Calculated properties

When strontium hafnium tin oxide (Sr₂HfSnO₆) (space group I4/m, tetragonal) is calculated with DFT-PBEsol, the ΔHf is -2.94 eV atom⁻¹.

We ran PBEsol+DMFT on carbon incorporated on the oxygen sublattice (C_O) (5-fold site) in potassium barium ruthenium oxide (KBa₃Ru₂O₉) (space group P3̄m1, trigonal) (1 in 18) (remark: not the ground state) and found that its max. long-lived d moment (PM state) is 1.959 μB and its highest instantaneous on-site magnetic moment of the d electrons is 2.398 μB.

We ran r²SCAN+D3(BJ)-ATM on the (100) surface plane of strontium palladium arsenide (Sr₂Pd₄As₃) (space group I4̄m2, tetragonal) (4.3 Å film) and found that its theoretical E_gap is 0.00 eV.

We ran DFT-HSE06 on Pt₃Cu intermetallic (space group C2/m, monoclinic) and found that its DOS within ~0.4 eV of EF is 0.710 states/eV per atom.

We ran DFT-r2SCAN on the WTi₅Ge₂Si₂(010) surface (space group Cmmm, orthorhombic) (8.7 Å film) and found that its DOS within ~0.2 eV of EF is 0.812 states/eV per atom.

We ran DFT-HSE06 on indium incorporated on the magnesium sublattice (In_Mg) (next to 4 Mg and 12 Zn) in Mg₃TiZn₈ intermetallic (space group P3m1, trigonal) (1 in 9) and found that its energy of substitution is 0.32 eV.

When silver incorporated on the palladium sublattice (Ag_Pd) (next to 12 Cu) in Pd₃Cu₇ intermetallic (space group P1̄, triclinic) (1 in 9) is calculated with DFT-r2SCAN, the energy of substitution is 0.67 eV.

When CrTiTaC3 (space group Cm) is calculated with HSEsol (remark: doubtful), the DOS within ~0.4 eV of EF is 0.106 states/eV per atom and the largest local magnetic moment (spin contribution) is 2.289 μB.

When MgPt3 (space group Cmmm) is calculated with TM, the DOS within ~0.4 eV of EF is 0.665 states/eV per atom.

We ran DFT-HSE06 on the (112̄0) surface plane of sodium lithium cobalt hydride (Na₂LiCoH₆) (space group P3̄m1, trigonal) (10.0 Å film) and found that its ionization potential is 5.99 eV.

When Fe₂CoPt₅Ni₄ intermetallic (space group P1, triclinic) is calculated with MACE-MPA-0 (machine-learned potential), the ΔE_mix vs. P1̄ FePt₃Ni₂ and P1̄ FeCo₃Ni₂ is -6.996 meV/atom.

We ran DFT-PBEsol on a neutral Cu-on-B antisite in CuB2SnO6 (space group P-1) (30-atom simulation cell, with respect to the elemental phases) and found that its E_f is 6.78 eV.